compound	symmetry	system	functional	remark	highest phonon wavenumber at q = 0 (without LO–TO splitting) [cm-1]
BaCuInSi2	I-4m2	on the lattice of BaCuAlSi2	hybrid DFT (HSE06)	without LO-TO splitting	449
Pt2P3N	P21	-	DFT (r2SCAN)	without LO-TO splitting	716
rhombohedral Sr2TeBr2	R-3m	ε = +2.25% along [0001], all other strain components zero	MACE-MPA-0+D3(BJ) (machine-learned potential)	without LO-TO splitting	151
tetragonal In2B3N5	I-4m2	pressurized to 2 GPa	DFT (r2SCAN)	without LO-TO splitting	1050